Simulation summary

* Ir3Na3O12Sr2 (P-62m, No. 189): DFT-PBE magnetization M 0.07 μ_B/atom
* KLi3TiO4 (Fmm2): r2SCANh magnetization M 0.00 μ_B/atom